First-principles data

Formula, Space group, Case, Method, Remark, Result
Mo(110) (clean surface), -, "Ta atom (bonded to 5 F, and to Mo of the surface) of intact adsorbed TaF5, coverage 0.89 per nm²", r2SCAN ΔSCF on r2SCAN+rVV10 geometries, "its lab check passed, but had no case like this; partly dissociated, with a bond stretched by over 18%; its calibration, in a metal, may not carry over; less sure for a transition metal in a compound", "Ta 4f7/2 binding energy (referenced to the Fermi level, calibrated to one measured line) 24.85 eV"
"hydroxylated α-cristobalite SiO2(101) (single silanols, 4.9 OH/nm²)", -, "band of the torsion of OH bonded to Hf (mixed with the skeletal bend at Hf bonded to Cl and four O; the lower in wavenumber of 2 such; one mode per cell) at the reacting site before the step O-HfCl(OH)2* + H2O → O-Hf(OH)3* + HCl (earlier: HfCl4 binds at O-H and loses Cl as HCl, then H2O replaces the grafted group's Cl with OH, releasing HCl (twice)), 1.6 nm² cell", r2SCAN+rVV10, "such values missed their lab check in r2SCAN+rVV10; less sure, as it couples to atoms that were held", ω_harm 315 cm⁻¹; harmonic vibrational frequency upon H-to-D isotopic substitution 281 cm⁻¹
C, Fd-3m, "Pd on C's site, charge 0, spin 1, about C3v symmetry, nucleus: C with 3 C at 1.50 to 1.51 Å and 1 Pd at 1.85 Å, 1.85 Å from the atom with the most spin", r2SCAN on HSE06 geometries, -, net spin within the atom's Voronoi cell -0.018 electrons
Rh(hfac)(CO)2* → Rh(hfac)(CO)* + CO* on Rh(111) with 11.4 Al atoms nm⁻² preadsorbed, -, "1.57 nm² cell, hfac: hexafluoroacetylacetonate", r2SCAN+rVV10//rev-vdW-DF2, the same calculation in rev-vdW-DF2 missed its lab check on clean surfaces' barriers; the surface itself rearranges; it may split as it lands; the layer has a lower arrangement that the search missed; the search may have missed a lower arrangement of the layer; the slab's lower magnetic state isn't used, barrier height from the adsorbed reactant to the transition state 0.45 eV
bare hexagonal La2O3(0001), -, "O atom (bonded to C; O-C 1.14 Å) of intact adsorbed Mo(CO)6, coverage 0.83 per nm²", r2SCAN ΔSCF on r2SCAN+rVV10 geometries, "its lab check passed, but had no case like this; a bond of the surface opens; a little less sure, as it converged slowly", "EB(O 1s) (adsorbate-free surface E_vac = 0, calibrated to one experimental line) 538.08 eV"
"unsaturated Ge bond with Ge_2Si back-bonds near the SiO2/Si0.25Ge0.75(001) interface, Si0.25Ge0.75 being strain-free", -, "0.5 Å into the Si0.25Ge0.75 from interface 2, total charge 0, reaction: Ge-H → H in one of that atom's back bonds", RPBE, one path at one site in one model; the same calculation in HSE06 missed its lab check, activation barrier in the forward direction 1.24 eV
Al6Re, Cmcm, "off-center Cl on the Al site, Wyckoff position 8e (Al)", r²SCAN, -, "ΔV_rel, 224-site supercell 10.4 Å3; d_min(defect–Al) 2.26 angstrom; distance of the Cl defect atom from the centre of its site 0.95 angstrom"
amorphous indium gallium oxide with an atomic In:Ga ratio of 2:1, -, "Ga atom (bonded to 5 O; 2.57 Å from the defect) at an O vacancy (charge +2; the missing O was bonded to 1 In and 2 Ga; nearest metals Ga at 2.1 Å, In at 2.2 Å, Ga at 2.6 Å, Ga at 2.8 Å and In at 3.6 Å)", r²SCAN, "not checked against measurements; a learned potential made the glass; includes a lasting rearrangement of the glass; without the cell's charged background, about 0.2 eV higher per unit of positive charge; with the core hole its sign may differ", "Ga 1s binding energy shift in the initial-state approximation, relative to the Ga mean in the pristine film 0.21 eV; Ga 1s BE shift (initial state only, same atom, defective minus pristine) 0.39 eV"
TiAl, P4/mmm, Cl migration by the interstitial mechanism, r²SCAN, "not checked against measurements; run without spin, though r2SCAN would give the crystal moments", "Em (3D diffusion, without ZPE) 1.71 eV; ZPE-corrected migration barrier for 3D diffusion 1.69 eV"
missing oxygen atom near the interface of o-Hf0.5Zr0.5O2(100) on a-Al2O3, -, "0.0 Å into the amorphous Al2O3 from interface 1, total charge +2, reaction: H in the O vacancy + H on a nearby anion → the vacancy + H2", r2SCAN + harmonic transition-state theory, one path at one site in one model; only H's modes are counted; no tunnelling; not checked against measurements, forward H/D kinetic isotope effect at 125 °C 3.2; forward H/D kinetic isotope effect at 400 °C 2.2
bare monoclinic HfO2(001), -, "surface O atom (bonded to 2 Hf, and to Mo of the adsorbate; 0.3 Å below the adsorbate-free surface's top heavy atom) beside intact adsorbed MoF6, coverage 0.95 per nm²", PBEsol ΔSCF on r2SCAN+rVV10 geometries, "its lab check passed, but had no case like this; the surface is metastable, as it has a lower form; partly dissociated, with a bond stretched by over 18%; at best metastable, as a reacted form is lower; a bond of the surface opens; less sure, as electrons probably drifted into a level that the hole pulls down", "EB(O 1s) (adsorbate-free surface E_vac = 0, calibrated to one experimental line) 537.39 eV; O 1s BE shift from the substrate signal 1.21 eV"
interstitially incorporated O2 molecule in amorphous indium-gallium oxide (In:Ga molar ratio of 1:5), -, "at a site beside a void where it rests at charge 0 as a triplet O2 molecule, with O bonded to no metal, and O bonded to no metal", HISS, "a learned potential made the glass; not checked against measurements, and a related check on crystals missed; one site in one model", transition level (0/−2) below Ec 1.06 eV; acceptor level (0/−1) below Ec 0.93 eV; double acceptor level (−1/−2) below Ec 1.20 eV